Calculated properties

HSE06-D3(BJ) on r2SCAN+rVV10 geometries gives a GaS multilayer of 4 layers with stacking sequence AbbA, BccB, CbbC, BccB (registry given bottom first, anions in caps) (remark: not checked against measurements) an electrostatic potential difference (vacuum above minus vacuum below) of -7.3 mV and a 2D polarization P_z (+z upward, normal to the layers) of -0.065 pC/m.
r2SCAN gives a Zn atom (bonded to 4 O; 3.26 Å from the defect) at an O vacancy (charge 0; the missing O was bonded to 2 In and 2 Zn; nearest metals Zn at 2.1 Å, Zn at 2.2 Å, In at 2.3 Å, In at 2.6 Å and Zn at 3.3 Å) in a-In-Zn-O (cation ratio In:Zn = 1:2) (remark: not checked against measurements; a learned potential made the glass; with the core hole its sign may differ) a Zn 1s BE shift (initial state only) vs. mean Zn BE of the defect-free film of 0.17 eV and a change in the atom's initial-state Zn 1s binding energy on introducing the defect of 0.09 eV.
r2SCAN on HSE06 geometries predicts that the Hf_{Y}–N_{O} complex in cubic yttrium(III) oxide (Ia-3) (charge +1, spin 1/2, on the Y site with 6 O at a mean 2.28 Å, about C1 symmetry, nucleus: O with 1 Hf at 2.17 Å and 3 Y at 2.30 to 2.33 Å, 2.77 Å from the atom with the most spin) (remark: in a test radical the isotropic part was over 25% off the all-electron value) has an a_iso(¹⁷O) of -11.8 MHz and an anisotropic ¹⁷O hyperfine coupling constant b (A∥ = a + 2b) of -7.21 MHz.
TASK predicts that a Ga vacancy near the interface of SiO2 on the polar faces of Al0.25Ga0.75N (interface 2: N-polar Al0.25Ga0.75N(000-1) against SiO2, site 3.9 Å into Al0.25Ga0.75N with 4 N neighbours) (remark: one site in one model; not converged with the cell's size; an unsure charge correction; the same calculation in HSE06 missed its lab check) has an energy of the -1/-2 transition level relative to the valence-band edge of Al0.25Ga0.75N of 1.30 eV and an energy of the -2/-3 transition level relative to the valence-band edge of Al0.25Ga0.75N of 1.64 eV.
PBEsol gives Br at the Mo Σ3 (112) symmetric tilt GB with [1-10] tilt axis (bcc) (0.73 nm² per solute atom) (remark: the same calculation in r2SCAN missed its lab check) a minimum segregation energy over all sites, relative to a substitutional site in bulk Mo (negative if bound) of -0.40 eV.
r2SCAN gives Cd substituting for Si at the 90° Shockley partial in silicon (Fd-3m) (Burgers vector 1/6⟨112⟩, line along ⟨110⟩, glide plane (111), core structure: glide set, with the double-period reconstruction, one defect per 15.4 Å of line) (remark: not checked against measurements) an ε(0/-1) − E_VBM,bulk at the core of 0.51 eV, a Fermi level above the bulk VBM at which the defect in the bulk changes between charge states +1 and 0 of 0.07 eV, a Fermi level above the bulk VBM at which the defect in the bulk changes between charge states 0 and -1 of 0.30 eV and a Fermi level above the bulk VBM at which the defect in the bulk changes between charge states -1 and -2 of 0.63 eV.
HSE06 on r2SCAN geometries gives a Ga atom (bonded to 4 O; 3.86 Å from the defect) at an O vacancy (charge 0; the missing O was bonded to 3 Ga; nearest metals Ga at 1.9 Å, Ga at 2.2 Å, Ga at 2.4 Å, Ga at 2.6 Å and Ga at 3.9 Å) in a-In-Ga-O (cation ratio In:Ga = 1:5) (remark: such values missed their lab check; a learned potential made the glass) a ⁷¹Ga quadrupolar coupling constant C_Q of 21.4 MHz.
r2SCAN gives β-Ga2O3 (C2/m) with Pb on 1.67% of the Ga sites (6.3×10²⁰ cm⁻³) (periodic array of neutral dopants, site beside 6 O, at the undoped r2SCAN lattice, site symmetry m, no spin-orbit coupling) (remark: not checked against measurements; another form is close in energy, and other methods may prefer it) a dopant-induced VB edge shift (host-core reference) of -0.006 eV, a spectral weight retained by the valence band edge of 97 %, a Pb character of the VBM of 0.1 % and a VBM exchange splitting ΔE_ex (minority − majority) of 0.010 eV.
HSE06 gives substitutional strontium on the hafnium site in a monoclinic HfO2(010) capacitor with two Mo(110) electrodes and 5.6 extra oxygen atoms per square nanometer (distance 2.9 Å to the electrode's outermost atomic plane, interface 1, bonds to 7 O, 9.4×10¹³ cm⁻²) (remark: one site in one model; only its sign was checked against measurements) a change in electron barrier height, ΔΦ_B,n (positive = higher EWF) of 0.29 eV.
r2SCAN ΔSCF predicts that an O atom (neighbours Ga at 1.84 Å (which has 4 O), Ga at 1.89 Å (4 O), Zn at 2.03 Å (4 O)) in a-Ga-Zn-O (cation ratio Ga:Zn = 1:1) (melt-quench model no. 8, without defects) (remark: not checked against measurements; a learned potential made the glass) has an O 1s core-level binding energy shift relative to the O average in the defect-free film of 0.29 eV.
DD-PBE0 on HSE06 geometries predicts that Tc_{In} in bixbyite indium sesquioxide (charge +1, spin 3/2, on the In site with 6 O at a mean 2.18 Å, about S6 symmetry, nucleus: Tc with 6 O at 2.04 Å, part of the defect and with the most spin) (remark: not checked against measurements) has a ⁹⁹Tc nuclear quadrupole coupling constant (NQCC), eQV_zz/h of -17.6 MHz.
HSE06 on r2SCAN geometries predicts that an In atom (bonded to 5 O at 2.05 to 2.28 Å) in amorphous indium gallium zinc oxide with an atomic ratio of In:Ga:Zn = 5:1:3 (melt-quench model no. 6, without defects) (remark: such values missed their lab check, which had only other elements; a learned potential made the glass) has a QCC C_Q for In-115 of -373 MHz.